DFT results

interstitial metal atom, Nb, in a-SiN:H with hydrogen concentration of 20 at.%, charge q = +1, E_F − E_VBM = E_g/2, mean of the per-cell minimum-energy sites by HSE06 on r2SCAN geometries (remark: not checked against measurements; the glass is a bond-switching model) → solution energy relative to a free niobium atom -4.97 eV